Computed values

## Lu3In5 in Cmmm, #65
BEEF-vdW results
electronic DOS in a window of about ±0.2 eV centered on the Fermi energy: 0.534 states/eV per atom

## RbBrCl2 in R-3m, +1% biaxial strain in the (0001) plane
LDA results
harmonic average of the effective mass of holes over crystal directions: 2.232 m_0
E_strained − E_unstrained: 0.888 meV per atom
average in-plane stress (tensile positive): 0.507 GPa

## sodium cyanide in Cc, #9, 0.5 GPa
SevenNet-l3i5 (machine-learned potential) results
average volume per atom: 17 Å³/atom

## Hg7Se6Te in R3m, #160, 0.5 GPa
r2SCAN results
calculated bandgap: 0.0 eV

## WCo4Cu in F-43m, #216
PBEsol results
D_calc: 12.05 g/cm^3
mean NN distance: 2.396 Å
lattice parameter along the a axis: 6.433 Å
average distance from the W site to its 16 nearest neighbors: 2.698 Å

## ZnIn2SnN4 in Pm, #6
PBEsol results
average volume per atom: 15 Å³/atom

## TiCr2Pd9 in P4/mmm
optPBE-vdW results
remark: doubtful: it includes the strain energy of another functional's geometry
enthalpy of formation: -0.3 eV per atom

## Hg2RhAl3 in R-3m, at 10 GPa
SCAN+rVV10 results
electronic DOS in a window of about ±0.2 eV centered on the Fermi energy: 0.245 states/eV per atom

## Ag2MgSnSe2Te2 in C2, #5
mBJ results
average electron effective mass: 0.17 m_0

## PdNb2S6 in C2/m, #12, (010) biaxial strain, ε_∥ = +2.4%, ε_⊥ = 0
r2SCAN+D3(BJ) results
calculated bandgap: 0.0 eV

## La2Ir3Pd4 in Fmmm, #69
r2SCAN results
electronic DOS in a window of about ±0.2 eV centered on the Fermi energy: 0.776 states/eV per atom

## Rh5Ni2 in I4/mmm, #139, 2 GPa
PBEsol results
electronic DOS in a window of about ±0.2 eV centered on the Fermi energy: 1.571 states/eV per atom
spin polarization P close to the Fermi level: -8.70 %
largest local spin magnetic moment μ_spin: 0.237 Bohr magnetons

## C13H6F4O4Te in P212121, #19
DD-RSH-CAM results
calculated minimum direct band gap: 4.661 eV

## silver copper sulfide in Cmcm, #63, under biaxial strain of -3% in the (001) plane
SevenNet-0 (machine-learned potential) results
E_strained − E_unstrained: 15.08 meV per atom
average in-plane stress (tensile positive): -4.244 GPa

## Hf3PtS6Se2 in C2/m, #12
rev-vdW-DF2 results
enthalpy of formation: -1.3 eV per atom

## Ca2SmIr in Cmcm, #63
SevenNet-0 (machine-learned potential) results
remark: without LO-TO splitting
top zone-centre optical mode: 175 1/cm

## Na2Zn3Cd5P2As4 in Fmm2, #42
SevenNet-0 (machine-learned potential) results
average volume per atom: 23 Å³/atom

## TaAg2 in Immm
PBEsol results
remark: doubtful
electronic DOS in a window of about ±0.2 eV centered on the Fermi energy: 0.363 states/eV per atom

## DyPd2Pb in Fm-3m
HISS results
electronic DOS in a window of about ±0.2 eV centered on the Fermi energy: 1.827 states/eV per atom
spin polarization P close to the Fermi level: -79.07 %
largest local spin magnetic moment μ_spin: 5.005 Bohr magnetons

## D022 VAl3 in I4/mmm
PBEsol results
power reflection coefficient at 589 nm: 54.29 %
n at 589 nm: 5.063
optical extinction coefficient at a wavelength of 589 nm: 2.747
n at 193 nm: 0.813
optical extinction coefficient at a wavelength of 193 nm: 3.066

## Cu2Ag in P63/mmc, #194
vdW-DF-C09 results
calculated bandgap: 0.0 eV

## LuHfNi2Ga4 in Amm2, #38
r2SCAN results
average volume per atom: 16 Å³/atom

## lead orthogermanate in Pnma, #62
SevenNet-0 (machine-learned potential) results
average volume per atom: 17 Å³/atom

## CdHg3S4 in R3m, +0.8% uniaxial strain along [1-100]
PBEsol results
average volume per atom: 25 Å³/atom

## K2LiP in Cmcm
HSE06 results
enthalpy of formation: -0.4 eV per atom

## SrHg2Ga2 in P4/nmm, +1% biaxial strain in the (110) plane
r2SCAN results
remark: doubtful
electronic DOS in a window of about ±0.2 eV centered on the Fermi energy: 0.325 states/eV per atom

## Cd2Zn4S5Te in P3, -3% biaxial strain in the (0001) plane
GW (G₀W₀@HSE06) results
calculated bandgap: 3.0 eV

## UCu2Ge2 in I4/mmm, #139
HSE06 results
calculated bandgap: 0.0 eV
measured: band gap 0 eV (ThCr2Si2 type, a metal, no gap)

## MgZnSn2P4O16 in C2/m, #12
r2SCAN results
average volume per atom: 11 Å³/atom

## Li4Ag3 in I4/mmm, on the lattice of Mg4Ag3
r2SCAN results
mean NN distance: 2.808 Å
mean distance between the Li site and its first-shell neighbors: 3.036 Å

## VNi3Si2 in P-6m2, #187
PBEsol results
average volume per atom: 11 Å³/atom

## In2GaTeSe2 in Cm, #8, uniaxial strain ε = -3% along [100]
r2SCAN+D3(BJ) results
average volume per atom: 29 Å³/atom